Calculated properties

Al2O3/Al0.25Ga0.75N(0001), Al atom (bonded to 2 O at 1.80 to 1.87 Å and 2 N at 1.88 to 1.90 Å; 1.9 Å from the defect's centre; 0.8 Å into the Al0.25Ga0.75N from the interface at the Ga face (0001) of Al0.25Ga0.75N) at an N vacancy (charge +1; 1.5 Å into the Al0.25Ga0.75N from the interface at the Ga face (0001) of Al0.25Ga0.75N) in a stack
functional: HSE06
remark: one small model of the interface; the glass has partly ordered; includes a wider rearrangement of the stack; atoms move off their sites
IAO partial charge on Al in the ground state: 1.20 e

layer of (100)-oriented o-HfO2 with an amorphous Al2O3 underlayer, Al atom (bonded to 4 O at 1.75 to 1.77 Å; 3.8 Å into the amorphous Al2O3 from the interface) in a stack
functional: HSE06
remark: one small model of the interface
IAO partial charge on Al in the ground state: 1.37 e

a-Al2O3/a-SiO2 stack, Al atom (bonded to 4 O at 1.71 to 1.82 Å; 2.8 Å from the defect's centre; 3.0 Å into the amorphous Al2O3 from the interface) at an O vacancy with added H (charge +1; 0.3 Å into the amorphous Al2O3 from the interface) in a stack
functional: HSE06
remark: one small model of the interface; includes a wider rearrangement of the stack
IAO partial charge on Al in the ground state: 1.38 e

a-Al2O3/a-InGaZnO4 stack, Al atom (bonded to 4 O at 1.75 to 1.84 Å; 2.3 Å from the defect's centre; 0.7 Å into the amorphous Al2O3 from the interface) at an O vacancy (charge 0; 0.4 Å into the amorphous Al2O3 from the interface) in a stack
functional: HSE06
remark: one small model of the interface; includes a wider rearrangement of the stack
IAO partial charge on Al in the ground state: 1.28 e

Al2O3 on Ge(001), Al atom (bonded to 4 O at 1.69 to 1.84 Å; 1.6 Å into the amorphous Al2O3 from the interface) in a stack
functional: HSE06
remark: one small model of the interface
IAO partial charge on Al in the ground state: 1.33 e

Al2O3/GaN(0001), Al atom (bonded to 1 H at 1.80 Å and 5 O at 1.87 to 2.03 Å; bonded to the added H; 4.2 Å into the amorphous Al2O3 from the interface at the N face (000-1) of GaN) at interstitial H (charge -1; 5.0 Å into the amorphous Al2O3 from the interface at the N face (000-1) of GaN) in a stack
functional: HSE06
remark: one small model of the interface; the glass has partly ordered
IAO partial charge on Al in the ground state: 1.20 e

a-Al2O3/a-InGaZn4O7 stack, Al atom (bonded to 4 O at 1.75 to 1.83 Å; 1.5 Å into the amorphous Al2O3 from the interface) in a stack
functional: HSE06
remark: one small model of the interface
IAO partial charge on Al in the ground state: 1.29 e

Ga-terminated GaAs(001)/Al2O3 heterostructure, Al atom (bonded to 4 O at 1.74 to 1.82 Å; 6.5 Å into the amorphous Al2O3 from the interface) in a stack
functional: HSE06
remark: one small model of the interface
IAO partial charge on Al in the ground state: 1.35 e

Al2SiO5/GaN(0001), Al atom (bonded to 5 O at 1.72 to 2.01 Å; 4.8 Å into the amorphous Al2SiO5 from the interface at the Ga face (0001) of GaN) in a stack
functional: HSE06
remark: one small model of the interface
IAO partial charge on Al in the ground state: 1.37 e

In-terminated InAs(001)/Al2O3 heterostructure, Al atom (bonded to 5 O at 1.79 to 1.89 Å; 2.9 Å into the amorphous Al2O3 from the interface) in a stack
functional: HSE06
remark: one small model of the interface
IAO partial charge on Al in the ground state: 1.31 e

pseudomorphic AlAs on GaAs(001), Al atom (bonded to 4 As at 2.45 to 2.46 Å; 0.7 Å into the AlAs from the interface) in a stack
functional: HSE06
remark: one small model of the interface
IAO partial charge on Al in the ground state: 0.32 e

a-ZrO2/a-Al2O3 stack, Al atom (bonded to 5 O at 1.79 to 2.04 Å; 1.7 Å from the defect's centre; 2.0 Å into the amorphous Al2O3 from the interface) at an O vacancy (charge +2; 0.3 Å into the amorphous Al2O3 from the interface) in a stack
functional: HSE06
remark: one small model of the interface; includes a wider rearrangement of the stack; atoms move off their sites; the defect has rebonded away from its first site
IAO partial charge on Al in the ground state: 1.31 e

a-Al2O3/a-In3GaZn2O8 stack, Al atom (bonded to 4 O at 1.74 to 1.76 Å; 4.3 Å into the amorphous Al2O3 from the interface) in a stack
functional: HSE06
remark: one small model of the interface
IAO partial charge on Al in the ground state: 1.36 e

Al2O3/SiO2/Si(001), Al atom (bonded to 6 O at 1.87 to 2.02 Å; 0.9 Å into the amorphous Al2O3 from the SiO2/Al2O3 interface nearest the channel's lower face) in a stack
functional: HSE06
remark: one small model of the interface
IAO partial charge on Al in the ground state: 1.29 e

Al2O3 on In-terminated InP(001), Al atom (bonded to 6 O at 1.84 to 2.00 Å; 2.1 Å into the amorphous Al2O3 from the interface) in a stack
functional: HSE06
remark: one small model of the interface
IAO partial charge on Al in the ground state: 1.27 e

Al2O3 on (001) silicon, Al atom (bonded to 4 O at 1.73 to 1.78 Å; 6.9 Å into the amorphous Al2O3 from the interface) in a stack
functional: HSE06
remark: one small model of the interface
IAO partial charge on Al in the ground state: 1.37 e

amorphous Al2O3 on SnO(001), Al atom (bonded to 4 O at 1.74 to 1.81 Å; 5.7 Å into the amorphous Al2O3 from the interface) in a stack
functional: HSE06 on HSE06+D3(BJ) geometries
remark: one small model of the interface
IAO partial charge on Al in the ground state: 1.36 e

Al2O3/In0.5Ga0.5As(110), Al atom (bonded to 4 O at 1.72 to 1.80 Å; 1.5 Å into the amorphous Al2O3 from the interface) in a stack
functional: HSE06
remark: one small model of the interface; the alloy is an ordered stand-in
IAO partial charge on Al in the ground state: 1.35 e

amorphous Al2O3 on amorphous InGa3Zn2O8, Al atom (bonded to 6 O at 1.86 to 2.07 Å; 4.0 Å into the amorphous Al2O3 from the interface) in a stack
functional: HSE06
remark: one small model of the interface
IAO partial charge on Al in the ground state: 1.30 e

a-Al2O3/a-Si3N4 stack, Al atom (bonded to 4 O at 1.76 to 1.78 Å; 5.1 Å into the amorphous Al2O3 from the interface) in a stack
functional: HSE06
remark: one small model of the interface
IAO partial charge on Al in the ground state: 1.34 e

SiO2 on the polar faces of Al0.25Ga0.75N, Al atom (bonded to 3 N at 1.81 to 1.83 Å; 1.1 Å into the Al0.25Ga0.75N from the interface at the metal face (0001) of Al0.25Ga0.75N) in a stack
functional: HSE06
remark: one small model of the interface
IAO partial charge on Al in the ground state: 1.20 e